Relaxed structures from a DFT study of an O vacancy near the interface of HfO2 on GaN(0001)

They can include metastable forms and reference structures, such as a clean host or a free molecule. Learned potentials proposed many of the starting structures, and made any amorphous part.

A periodic cell (Ga75H4Hf36N75O72, charge +1, net moment 1 μB), relaxed in r2SCAN:
262
Lattice="11.4785 0 0 -0.4415 11.47 0 0.3635 -0.1144 23.3649" pbc="T T T"
N 6.715 0.436 0.067
N 0.582 1.641 0.139
N 8.918 2.623 0.07
N 5.754 3.426 0.077
N 2.558 4.037 0.143
N 4.852 6.414 0.108
N 10.262 7.887 0.069
N 4.141 9.36 0.141
N 0.988 10.285 0.103
N 10.956 4.746 0.168
N 1.831 7.077 0.229
N 6.997 8.642 0.167
N 3.651 1.017 0.313
N 7.999 5.655 0.252
N 9.329 10.954 0.293
Ga 4.357 4.604 0.748
Ga 0.534 8.473 0.729
Ga 8.821 9.093 0.683
Ga 2.791 10.627 0.744
Ga 8.476 0.865 0.785
Ga 5.382 1.659 0.84
Ga 10.704 2.938 0.808
Ga 7.526 3.812 0.786
Ga 1.229 5.293 0.846
Ga 9.821 6.136 0.827
Ga 5.829 10.088 0.804
Ga 2.247 2.243 0.901
Ga 6.623 6.877 0.934
Ga 3.561 7.654 0.931
Ga -0.339 11.431 0.961
N 8.461 0.779 2.742
N 4.436 4.6 2.733
N 0.5 8.421 2.718
N 8.876 9.156 2.694
N 2.729 10.69 2.736
N 5.371 1.561 2.775
N 2.263 2.279 2.827
N 10.668 3.02 2.781
N 7.566 3.835 2.751
N 1.343 5.341 2.792
N 9.765 6.125 2.779
N 6.654 6.874 2.834
N 3.576 7.65 2.84
N 5.814 9.99 2.761
N -0.38 11.444 2.858
Ga 6.701 0.287 3.408
Ga 3.607 0.999 3.401
Ga 8.893 2.552 3.408
Ga 5.788 3.351 3.394
Ga 2.688 4.081 3.416
Ga 11.066 4.819 3.421
Ga 8.01 5.608 3.429
Ga 4.885 6.356 3.443
Ga 1.786 7.132 3.412
Ga 10.21 7.918 3.385
Ga 7.126 8.687 3.394
Ga 4.054 9.448 3.412
Ga 0.976 10.17 3.418
Ga 9.305 10.928 3.397
Ga 0.495 1.77 3.462
N 5.8 3.32 5.346
N 6.698 0.248 5.354
N 3.599 1.002 5.351
N 0.493 1.774 5.4
N 8.894 2.539 5.37
N 2.701 4.076 5.37
N 11.082 4.829 5.382
N 8.005 5.606 5.379
N 4.908 6.368 5.382
N 1.808 7.127 5.371
N 10.209 7.899 5.354
N 7.127 8.661 5.354
N 4.044 9.42 5.363
N 0.95 10.175 5.372
N 9.322 10.937 5.354
Ga 11.53 -0.022 5.995
Ga 8.459 0.748 6.004
Ga 5.371 1.521 5.966
Ga 2.272 2.279 5.983
Ga 10.653 3.052 6.037
Ga 7.569 3.816 5.996
Ga 4.472 4.583 5.994
Ga 1.37 5.344 6.013
Ga 9.772 6.119 6.014
Ga 6.676 6.886 6.011
Ga 3.578 7.641 6.005
Ga 0.487 8.396 6.017
Ga 8.885 9.163 6.02
Ga 5.808 9.932 5.998
Ga 2.718 10.688 5.995
N 5.385 1.498 7.907
N 2.276 2.272 7.93
N 7.582 3.803 7.949
N 4.487 4.577 7.936
N 5.804 9.913 7.948
N 2.715 10.677 7.941
N 11.532 -0.013 7.95
N 8.466 0.728 7.96
N 10.666 3.05 8.012
N 1.378 5.336 7.982
N 9.772 6.109 7.979
N 6.673 6.88 7.973
N 3.577 7.629 7.968
N 0.481 8.386 7.977
N 8.886 9.161 7.981
Ga 3.619 1.001 8.528
Ga 5.802 3.281 8.534
Ga 2.729 4.051 8.548
Ga 6.693 0.217 8.578
Ga 0.529 1.752 8.596
Ga 8.885 2.507 8.585
Ga 11.091 4.852 8.639
Ga 7.998 5.598 8.587
Ga 4.904 6.357 8.602
Ga 1.815 7.125 8.61
Ga 10.19 7.888 8.648
Ga 7.123 8.663 8.644
Ga 4.045 9.411 8.593
Ga 0.937 10.184 8.56
Ga 9.348 10.932 8.638
N 6.705 0.194 10.525
N 3.646 0.997 10.452
N 5.807 3.258 10.462
N 2.77 4.031 10.488
N 7.978 5.582 10.538
N 0.934 10.189 10.496
N 0.562 1.758 10.58
N 8.885 2.481 10.563
N 4.881 6.35 10.575
N 1.797 7.113 10.601
N 10.182 7.88 10.611
N 7.114 8.668 10.604
N 4.033 9.41 10.552
N 9.374 10.93 10.607
N 11.103 4.856 10.654
Ga 5.401 1.488 11.133
Ga 2.377 2.257 11.114
Ga 10.668 3.029 11.065
Ga 7.539 3.784 11.059
Ga 4.527 4.527 11.145
Ga 1.47 5.269 11.134
Ga 0.464 8.444 11.123
Ga 2.706 10.708 11.067
Ga 11.577 -0.036 11.248
Ga 8.44 0.664 11.173
Ga 6.67 6.88 11.159
Ga 3.567 7.652 11.192
Ga 9.699 6.118 11.298
Ga 5.771 9.938 11.272
Ga 8.875 9.156 11.355
O 5.407 1.275 12.935
O 10.587 2.804 12.925
O 7.485 3.667 12.929
O 2.087 5.249 12.942
H 8.852 9.257 12.907
O 2.516 10.99 12.859
O 2.534 2.332 13.006
O 4.817 4.247 12.985
O 6.414 6.843 13.013
O 0.632 8.616 13.004
O 0.342 0.039 13.127
O 8.316 0.602 13.11
O 9.242 6.238 13.073
O 3.405 7.846 13.086
O 5.652 9.914 13.138
Hf 0.692 1.902 13.931
Hf 8.808 2.473 13.886
Hf 1.536 7.017 13.863
Hf 3.967 0.793 14.11
Hf 6.455 5.085 14.155
Hf 5.161 8.024 14.172
Hf 1.252 10.17 14.34
Hf 3.351 4.313 14.367
Hf 6.937 11.034 14.64
O 4.726 6.044 14.709
O 11.436 5.979 14.673
O 8.87 4.118 15.043
Hf 9.426 6.189 15.006
O 6.86 8.969 14.962
O 1.451 3.408 15.085
O 1.881 0.81 15.17
O 3.106 10.451 15.176
O 10.469 1.827 15.349
O 4.018 2.471 15.402
O 2.409 5.887 15.405
O 5.623 0.365 15.531
O 1.497 8.258 15.476
O 7.779 1.724 15.552
O 7.434 6.343 15.652
O -0.107 10.147 15.818
O 5.95 4.123 15.888
O 8.585 10.685 15.882
O 4.343 8.395 16.111
O 9.721 7.921 16.25
Hf 0.702 4.895 16.288
Hf 10.721 0.165 16.666
Hf 6.067 2.195 16.716
Hf 7.827 8.745 16.672
O 9.998 5.25 16.807
Hf 4.263 10.39 16.835
Hf 2.542 2.056 16.904
Hf 9.351 3.114 16.882
Hf 2.99 7.148 16.904
O 6.306 10.143 17.124
O 2.488 4.151 17.187
Hf 0.024 8.554 17.191
Hf 6.614 5.465 17.497
O 4.492 5.924 17.548
O 0.804 6.515 17.508
O 0.871 1.218 17.61
O 7.54 3.438 17.604
O 11.344 3.595 17.589
O 3.534 0.402 17.717
O 2.084 8.813 17.922
O 9.803 1.426 18.021
O 6.832 7.498 17.982
O 4.331 2.659 18.156
O 10.694 10.194 18.188
O 6.147 0.881 18.339
O 8.404 5.813 18.739
O 8.269 9.505 18.664
Hf 3.719 4.473 18.804
Hf 10.382 5.61 18.792
O 4.475 9.871 18.854
O 10.572 7.631 19.086
Hf 11.516 2.319 19.21
O 5.799 4.681 19.237
Hf 6.471 10.526 19.15
O 1.936 3.196 19.445
O 10.037 3.76 19.62
Hf 4.37 0.959 19.661
Hf 2.897 8.96 19.744
Hf 7.946 7.548 19.774
Hf 9.723 10.447 19.936
O 11.45 0.574 20.31
O 8.423 0.14 20.405
O 2.494 10.753 20.429
O 6.509 8.914 20.465
O 5.802 -0.029 20.754
O 5.521 2.404 20.75
O 3.82 4.706 20.934
O 4.089 7.764 20.904
O 1.496 7.898 20.852
O 9.939 5.956 21.008
O 9.136 8.715 20.988
O 1.233 5.285 21.094
O 2.858 1.565 21.171
O 7.899 3.396 21.244
Hf 6.092 4.334 21.167
O 6.855 6.407 21.157
O 11.284 9.825 21.162
O 11.536 2.864 21.315
Hf 10.941 7.78 21.269
Hf 7.148 1.299 21.482
Hf 1.982 3.404 21.525
Hf 1.465 -0.029 21.608
Hf 2.7 6.432 21.614
Hf 9.911 3.979 21.665
Hf 5.774 8.005 22.047
H 8.242 5.784 22.628
H 9.771 10.873 22.644
H 3.979 1.021 22.663

A periodic cell (Ga75H4Hf36N75O72, charge +2), relaxed in r2SCAN:
262
Lattice="11.4785 0 0 -0.4415 11.47 0 0.3635 -0.1144 23.3649" pbc="T T T"
N 10.279 7.869 0.04
N 6.719 0.437 0.081
N 8.916 2.62 0.103
N 5.735 3.449 0.106
N 4.823 6.438 0.098
N 7.01 8.641 0.136
N 4.141 9.364 0.115
N 0.99 10.289 0.117
N 0.592 1.661 0.156
N 2.565 4.067 0.167
N 10.957 4.738 0.204
N 7.997 5.649 0.246
N 3.646 1.032 0.301
N 1.844 7.102 0.294
N 9.335 10.96 0.275
Ga 0.522 8.48 0.743
Ga 8.847 9.087 0.656
Ga 2.794 10.64 0.746
Ga 8.479 0.859 0.807
Ga 5.379 1.674 0.841
Ga 10.711 2.943 0.847
Ga 7.508 3.818 0.807
Ga 4.357 4.625 0.779
Ga 9.822 6.139 0.827
Ga 5.838 10.087 0.796
Ga 2.249 2.259 0.918
Ga 1.219 5.312 0.876
Ga 6.631 6.884 0.925
Ga 3.568 7.686 0.973
Ga -0.339 11.45 0.958
N 0.488 8.438 2.729
N 8.87 9.169 2.678
N 2.727 10.707 2.733
N 8.453 0.789 2.754
N 5.364 1.575 2.776
N 2.26 2.296 2.84
N 10.656 3.031 2.806
N 7.556 3.849 2.763
N 4.429 4.625 2.754
N 1.332 5.357 2.815
N 9.753 6.141 2.782
N 6.647 6.891 2.824
N 5.809 10.001 2.753
N 0.052 -0.012 2.856
N 3.576 7.674 2.868
Ga 6.691 0.3 3.414
Ga 3.604 1.016 3.408
Ga 8.879 2.564 3.42
Ga 5.779 3.365 3.403
Ga 2.679 4.1 3.428
Ga 11.051 4.837 3.431
Ga 8.001 5.625 3.434
Ga 1.776 7.151 3.419
Ga 10.197 7.934 3.389
Ga 7.124 8.702 3.392
Ga 4.052 9.473 3.426
Ga 0.968 10.186 3.416
Ga 9.297 10.937 3.4
Ga 0.487 1.781 3.469
Ga 4.886 6.379 3.458
N 6.68 0.272 5.363
N 3.591 1.023 5.358
N 0.472 1.79 5.405
N 8.87 2.561 5.376
N 5.789 3.341 5.355
N 2.686 4.096 5.378
N 11.06 4.851 5.391
N 7.987 5.631 5.383
N 4.902 6.395 5.394
N 1.796 7.148 5.376
N 10.188 7.924 5.358
N 7.113 8.685 5.355
N 4.036 9.447 5.372
N 0.937 10.196 5.369
N 9.3 10.956 5.358
Ga 11.509 -0.009 5.99
Ga 8.442 0.773 6.012
Ga 5.359 1.548 5.982
Ga 2.252 2.295 5.975
Ga 10.626 3.07 6.032
Ga 7.555 3.845 6.006
Ga 4.461 4.607 5.987
Ga 1.35 5.365 6.008
Ga 9.751 6.145 6.019
Ga 6.669 6.914 6.025
Ga 3.565 7.665 6.002
Ga 0.469 8.416 6.011
Ga 8.866 9.185 6.032
Ga 5.799 9.957 6.008
Ga 2.702 10.709 5.992
N 11.498 -0.008 7.944
N 5.365 1.546 7.936
N 2.242 2.285 7.919
N 4.471 4.612 7.923
N 2.693 10.7 7.937
N 8.441 0.769 7.974
N 10.621 3.068 8.003
N 7.564 3.85 7.962
N 1.351 5.355 7.976
N 9.744 6.143 7.982
N 6.665 6.918 7.994
N 3.561 7.659 7.965
N 0.459 8.404 7.97
N 8.857 9.19 8.001
N 5.788 9.952 7.965
Ga 3.588 1.023 8.514
Ga 5.792 3.344 8.545
Ga 2.715 4.067 8.505
Ga 0.914 10.198 8.545
Ga 6.678 0.258 8.591
Ga 0.478 1.766 8.559
Ga 8.844 2.547 8.614
Ga 11.05 4.868 8.612
Ga 7.985 5.634 8.622
Ga 4.892 6.387 8.586
Ga 1.797 7.146 8.591
Ga 4.025 9.441 8.583
Ga 9.311 10.965 8.648
Ga 10.17 7.917 8.654
Ga 7.097 8.702 8.671
N 3.601 1.017 10.447
N 2.758 4.029 10.434
N 0.48 1.753 10.528
N 5.8 3.368 10.486
N 4.013 9.447 10.548
N 0.913 10.192 10.482
N 6.68 0.265 10.555
N 8.822 2.54 10.61
N 11.046 4.861 10.613
N 7.973 5.639 10.591
N 4.877 6.385 10.551
N 1.788 7.119 10.582
N 10.162 7.92 10.619
N 9.316 10.973 10.621
N 7.065 8.729 10.662
Ga 5.36 1.586 11.048
Ga 2.275 2.264 11.021
Ga 1.409 5.256 11.012
Ga 10.629 3.042 11.065
Ga 4.476 4.595 11.14
Ga 0.456 8.446 11.132
Ga 2.663 10.724 11.051
Ga 11.541 -0.048 11.21
Ga 8.416 0.731 11.248
Ga 7.517 3.863 11.168
Ga 6.644 6.917 11.175
Ga 3.568 7.669 11.151
Ga 9.711 6.16 11.33
Ga 5.722 10.026 11.265
Ga 8.859 9.198 11.373
O 1.913 5.069 12.793
O 5.373 1.677 12.85
O 2.209 2.3 12.897
O 10.525 2.747 12.93
H 8.85 9.303 12.923
O 2.599 10.9 12.886
O 6.392 6.887 13.042
O 3.543 7.748 13.041
O 0.727 8.515 12.991
O 7.517 3.876 13.114
O 4.656 4.482 13.059
O 9.419 6.249 13.135
O -0.093 11.345 13.075
O 8.344 0.727 13.21
O 5.421 10.26 13.214
Hf 1.66 6.863 13.728
Hf 4.438 0.42 13.946
Hf 0.486 1.69 13.967
Hf 8.824 2.638 13.993
Hf 3.023 3.792 14.069
Hf 5.271 8.252 14.117
Hf 6.228 5.198 14.26
Hf 1.318 10.042 14.387
O 0.142 5.934 14.69
O 7.037 9.053 14.86
Hf 7.246 11.119 14.858
O 1.288 3.184 15.122
Hf 9.589 6.137 15.064
O 4.982 6.498 15.148
O 3.838 2.101 15.155
O 2.655 5.538 15.163
O 1.854 8.084 15.324
O 3.035 10.62 15.347
O 1.357 0.517 15.4
O 10.411 1.591 15.395
O 9.417 4.031 15.363
O 5.796 0.37 15.565
O 7.862 1.73 15.659
O 7.593 5.998 15.674
O 0.018 9.682 15.864
O 5.766 4.057 15.956
O 4.511 8.665 16.008
O 8.824 10.65 15.975
O 9.647 7.939 16.128
Hf 0.867 4.842 16.321
Hf 3.352 7.036 16.474
Hf 7.913 8.733 16.673
Hf 10.707 11.386 16.67
Hf 2.588 1.806 16.799
Hf 6.093 2.188 16.82
Hf 4.376 10.449 16.903
Hf 9.363 2.643 16.993
O 10.714 6.007 16.972
O 2.51 3.814 17.142
O 6.479 10.228 17.1
Hf 0.2 8.069 17.228
O 1.632 6.342 17.446
Hf 6.595 5.403 17.5
O 7.572 3.34 17.611
O 11.084 3.671 17.614
O 3.53 0.298 17.841
O 0.956 1.231 17.784
O 4.424 5.911 17.76
O 6.837 7.436 17.917
O 2.273 8.668 17.877
O 9.954 1.078 18.101
O 4.349 2.546 18.158
O 10.915 9.939 18.222
O 6.154 0.818 18.366
O 8.342 9.41 18.645
O 8.413 5.741 18.655
Hf 3.656 4.316 18.771
Hf 10.305 5.382 18.87
O 4.615 9.811 18.853
O 11.044 7.322 19.11
O 5.815 4.523 19.213
Hf 6.581 10.503 19.165
Hf 11.538 2.283 19.3
O 1.814 3.43 19.511
Hf 4.381 0.876 19.733
O 9.902 3.51 19.686
Hf 2.979 8.937 19.682
Hf 7.887 7.48 19.772
Hf 9.855 10.364 19.855
O 8.47 0.067 20.415
O 11.478 0.54 20.385
O 6.584 8.881 20.48
O 2.602 10.708 20.475
O 5.493 2.318 20.817
O 4.178 7.655 20.77
O 9.297 8.523 20.79
O 5.417 11.364 20.771
O 3.807 4.676 20.91
O 1.668 7.901 20.891
O 9.957 5.82 20.98
O 2.785 1.588 21.077
O 6.836 6.351 21.145
O 11.366 9.728 21.126
Hf 6.049 4.262 21.159
Hf 11.104 7.629 21.213
O 7.849 3.321 21.281
O 1.26 5.398 21.266
O 11.537 2.882 21.36
Hf 7.182 1.228 21.49
Hf 1.515 -0.104 21.61
Hf 1.962 3.448 21.587
Hf 9.852 3.881 21.724
Hf 2.81 6.445 21.728
Hf 5.765 7.997 22.052
H 8.236 5.768 22.62
H 9.76 10.92 22.626
H 3.987 1.05 22.653

A periodic cell (Ga75H4Hf36N75O72, charge +2), relaxed in r2SCAN:
262
Lattice="11.4785 0 0 -0.4415 11.47 0 0.3635 -0.1144 23.3649" pbc="T T T"
N 2.621 4.058 0.031
N 10.279 7.875 0.043
N 6.732 0.423 0.089
N 0.659 1.758 0.146
N 8.995 2.624 0.103
N 5.828 3.274 0.12
N 11.037 4.755 0.13
N 1.008 10.264 0.078
N 4.869 6.461 0.176
N 1.865 7.054 0.236
N 7.015 8.659 0.191
N 4.157 9.373 0.201
N 8.022 5.632 0.256
N 9.377 10.981 0.263
N 3.697 1.001 0.406
Ga 4.486 4.577 0.618
Ga 0.559 8.442 0.717
Ga 8.845 9.113 0.66
Ga 8.491 0.866 0.779
Ga 7.547 3.787 0.793
Ga 9.85 6.114 0.805
Ga 5.858 10.104 0.842
Ga 2.81 10.625 0.783
Ga 0.152 0.032 0.896
Ga 5.431 1.601 0.948
Ga 10.761 2.979 0.861
Ga 1.288 5.281 0.86
Ga 6.657 6.882 0.942
Ga 2.327 2.258 0.953
Ga 3.574 7.658 0.982
N 8.482 0.791 2.743
N 4.473 4.601 2.684
N 0.516 8.428 2.703
N 8.901 9.176 2.676
N 0.091 0.005 2.808
N 10.689 3.043 2.808
N 7.593 3.841 2.761
N 1.376 5.341 2.796
N 9.793 6.13 2.76
N 6.687 6.886 2.843
N 5.834 10.001 2.794
N 2.736 10.696 2.763
N 5.396 1.549 2.864
N 2.3 2.304 2.857
N 3.591 7.663 2.881
Ga 3.626 1.001 3.437
Ga 8.908 2.562 3.415
Ga 5.809 3.365 3.396
Ga 2.744 4.106 3.418
Ga 11.093 4.84 3.432
Ga 8.035 5.614 3.424
Ga 4.911 6.353 3.424
Ga 1.801 7.144 3.414
Ga 10.223 7.929 3.365
Ga 7.151 8.699 3.392
Ga 4.072 9.461 3.433
Ga 0.979 10.183 3.405
Ga 9.337 10.95 3.374
Ga 6.737 0.289 3.45
Ga 0.521 1.788 3.462
N 10.213 7.922 5.338
N 9.334 10.965 5.34
N 6.713 0.271 5.392
N 3.607 1.021 5.381
N 0.502 1.794 5.399
N 8.897 2.562 5.378
N 5.812 3.346 5.358
N 2.718 4.101 5.374
N 11.09 4.853 5.389
N 8.016 5.626 5.377
N 4.92 6.386 5.377
N 1.812 7.147 5.37
N 7.138 8.686 5.355
N 4.054 9.446 5.381
N 0.953 10.196 5.362
Ga 11.537 -0.003 5.986
Ga 8.475 0.773 6.015
Ga 5.382 1.552 5.978
Ga 2.278 2.304 5.979
Ga 10.654 3.07 6.026
Ga 7.576 3.844 6.002
Ga 4.488 4.607 5.996
Ga 1.38 5.366 6.003
Ga 9.774 6.147 6.005
Ga 6.688 6.91 5.997
Ga 3.587 7.661 5.989
Ga 0.49 8.419 6
Ga 8.894 9.191 6.005
Ga 5.819 9.954 6.007
Ga 2.719 10.705 5.998
N 11.527 0.005 7.941
N 5.38 1.549 7.931
N 2.265 2.299 7.928
N 4.483 4.61 7.942
N 2.711 10.706 7.947
N 8.464 0.773 7.979
N 10.646 3.068 8.002
N 7.573 3.851 7.967
N 1.37 5.363 7.973
N 9.757 6.149 7.971
N 6.673 6.922 7.967
N 3.572 7.663 7.958
N 0.479 8.415 7.96
N 8.882 9.2 7.97
N 5.801 9.954 7.96
Ga 3.609 1.031 8.52
Ga 2.721 4.079 8.523
Ga 0.933 10.207 8.55
Ga 6.687 0.262 8.577
Ga 0.511 1.772 8.569
Ga 8.864 2.557 8.601
Ga 5.801 3.331 8.557
Ga 11.068 4.873 8.589
Ga 7.988 5.647 8.595
Ga 4.904 6.397 8.572
Ga 1.809 7.156 8.584
Ga 10.189 7.93 8.624
Ga 7.123 8.704 8.632
Ga 4.042 9.442 8.585
Ga 9.341 10.966 8.631
N 6.685 0.27 10.532
N 3.619 1.033 10.453
N 0.526 1.765 10.55
N 5.79 3.342 10.513
N 2.739 4.057 10.473
N 4.874 6.398 10.537
N 0.93 10.209 10.49
N 8.835 2.561 10.607
N 11.05 4.868 10.583
N 7.955 5.666 10.569
N 1.782 7.136 10.584
N 10.177 7.938 10.585
N 7.101 8.732 10.601
N 4.032 9.447 10.555
N 9.349 10.978 10.603
Ga 10.654 3.049 11.045
Ga 1.391 5.289 11.028
Ga 5.368 1.553 11.12
Ga 2.316 2.277 11.059
Ga 7.512 3.888 11.13
Ga 4.478 4.606 11.103
Ga 0.457 8.47 11.121
Ga 2.694 10.737 11.058
Ga 11.561 -0.032 11.23
Ga 8.428 0.727 11.169
Ga 9.714 6.173 11.238
Ga 6.63 6.961 11.159
Ga 3.561 7.676 11.158
Ga 5.768 10.011 11.241
Ga 8.868 9.203 11.346
O 5.304 1.499 12.928
O 10.592 2.726 12.887
O 1.741 5.122 12.877
H 8.841 9.288 12.898
O 2.556 10.963 12.867
O 2.387 2.33 12.988
O 4.573 4.527 13.027
O 9.489 6.279 13.049
O 6.252 7.017 13.016
O 3.433 7.748 13.046
O 0.657 8.576 13.01
O 8.326 0.715 13.106
O 7.462 3.932 13.068
O 5.659 10.129 13.133
O -0.105 11.387 13.113
Hf 8.783 2.63 13.839
Hf 1.547 6.954 13.778
Hf 0.531 1.71 13.997
Hf 3.984 0.776 14.123
Hf 2.97 3.983 14.111
Hf 6.144 5.306 14.188
Hf 5.135 8.346 14.161
Hf 1.365 10.091 14.39
Hf 7.026 11.154 14.647
O 6.92 9.074 14.939
O 0.043 6.138 14.96
Hf 9.489 6.121 14.951
O 1.893 0.674 15.145
O 9.543 4.013 15.075
O 1.321 3.219 15.232
O 4.822 6.491 15.171
O 3.275 10.442 15.152
O 2.496 5.64 15.311
O 1.916 8.183 15.295
O 10.485 1.58 15.352
O 3.915 2.503 15.377
O 7.52 6.227 15.409
O 5.695 0.501 15.484
O 7.86 1.846 15.524
O 6.03 4.17 15.884
O 0.009 9.898 15.901
O 8.661 10.714 15.861
O 9.662 7.86 16.22
O 4.536 8.632 16.189
Hf 0.766 4.845 16.376
Hf 3.265 7.193 16.523
Hf 10.861 -0.008 16.668
Hf 5.962 2.281 16.715
Hf 7.883 8.88 16.665
Hf 9.292 2.876 16.894
Hf 4.368 10.568 16.912
Hf 2.524 2.095 16.986
O 9.175 5.158 17.121
O 6.395 10.247 17.164
Hf 7.125 5.362 17.331
O 2.362 4.197 17.4
Hf 11.325 8.363 17.389
O 0.826 1.198 17.539
O 11.154 3.644 17.582
O 3.449 0.434 17.72
O 7.493 3.201 17.723
O 0.277 6.288 17.704
O 7.102 7.382 17.831
O 1.867 8.536 17.813
O 9.846 1.249 18.045
O 4.362 2.793 18.031
O 5.913 0.777 18.22
O 10.606 10.07 18.258
O 3.435 6.555 18.433
O 5.621 4.965 18.668
O 8.181 9.564 18.735
O 4.44 9.673 18.769
Hf 10.189 5.401 18.856
Hf 3.586 4.598 18.99
O 10.081 7.498 19.107
Hf 11.482 2.147 19.189
Hf 6.359 10.566 19.243
O 8.077 5.524 19.314
O 2.216 2.503 19.368
Hf 2.895 8.607 19.543
Hf 4.277 1.237 19.574
O 9.959 3.514 19.642
Hf 7.896 7.611 19.765
Hf 9.596 10.427 20.013
O 2.376 10.348 20.29
O 11.411 0.494 20.37
O 8.295 0.18 20.47
O 5.559 2.618 20.476
Hf 6.43 4.6 20.494
O 2.051 4.79 20.544
O 6.413 8.916 20.459
O 5.649 0.132 20.714
O 1.435 7.441 20.766
O 4.461 5.011 20.937
O 10.222 5.733 21.024
O 4.016 7.735 21.044
O 11.288 9.647 21.011
O 9.06 8.702 21.08
O 11.624 2.869 21.217
O 7.934 3.349 21.247
O 6.869 6.513 21.249
O 2.956 1.249 21.335
Hf 10.903 7.682 21.275
Hf 6.997 1.439 21.524
Hf 1.109 11.112 21.495
Hf 2.04 3.022 21.609
Hf 9.921 3.817 21.701
Hf 2.887 6.241 21.696
Hf 5.747 8.044 22.125
H 8.221 5.733 22.633
H 9.774 10.951 22.615
H 4.03 0.953 22.752
